Compound; Space group; Case; Method; Remark; Isotropic ¹³C hyperfine coupling a [MHz]; Axial ¹³C hyperfine coupling b (A∥ = a + 2b) [MHz]
4H-SiC; P63mc; S on C's site, 4H polytype, charge +1, spin 1/2, on the hexagonal site of C, about Cs symmetry, nucleus: C with 4 Si at 1.84 to 1.89 Å, 1.84 Å from the atom with the most spin; r²SCAN on HSE06 geometries; in a test radical the isotropic part was over 25% off the all-electron value; 38.8; 0.87